Calculated properties

formula & space group & case & method & remark & result \\
\hline
hexagonal CN2Zr3 & P-6m2, hexagonal & - & DFT-LDA & - & density of states within about 0.4 eV of the Fermi energy 0.264 states/eV per atom \\
hexagonal AlB8Ta3 & P6/mmm, hexagonal & neutral Ta antisite on the Al site, 48-atom cell & optB86b-vdW & - & density of states within about 0.4 eV of the Fermi energy 0.269 states/eV per atom \\
LaNi2Zn5 & - & thin (010)-oriented layer, about 7 Å thick (on the ordered crystal's own axes), with Hg for the outermost Zn & optB88-vdW & doubtful & density of states within about 0.2 eV of the Fermi energy 0.594 states/eV per atom \\
hexagonal CoCu2Ni & P-6m2, hexagonal & Zn at the Cu position (next to 6 Cu and 6 Ni), 6.25% Zn & DFT (r2SCAN) & - & cell length a 2.479 Å; lattice parameter c 16.72 Å; average distance from the dopant site to its 12 nearest neighbors 2.496 Å; change in average atomic volume 0.390 % \\
monoclinic As6B4GaIn & Cm, monoclinic & - & DFT (PBEsol) & doubtful: it relaxed to a cell whose proportions differ from the given one's by over 8% & volume per atom 16.9 A^3/atom \\
tetragonal AsCaK & P4/nmm, tetragonal & (100)-oriented surface, 5.1 Å film & DFT-LDA & - & electron affinity (EA) 2.10 eV \\
Ba2GaSn6 & Fm-3m & (110) surface, 10.8 Å film & DFT (PBEsol) & doubtful: the cell's symmetry or starting geometry may have kept it from a lower structure & work function Φ 3.61 eV \\
rhombohedral Pd3Te2 & R32, rhombohedral & - & hybrid DFT (HSE06) & doubtful: it includes the strain energy of another functional's geometry & heat of formation -0.55 eV per atom \\